Computed values

When the recoil ejection of H from the surface of Si0.5Ge0.5(100)-(2×1), with one H on each dimer atom, then modified (added HF: 1.6 per nm²) (kick along the outward normal to the H atom, which has 1 H-Ge bond to the surface and is outermost, 1.22 nm² cell at 0 K, one trajectory after a recoil of 3.326 eV) is calculated with r2SCAN molecular dynamics, the force on hydrogen directed back towards the surface at 2.26 fs is 2.66 eV/Å, the force on hydrogen directed back towards the surface at 5.24 fs is 2.17 eV/Å, the force on hydrogen directed back towards the surface at 9.7 fs is 0.70 eV/Å and the force on hydrogen directed back towards the surface at 16.01 fs is 0.29 eV/Å.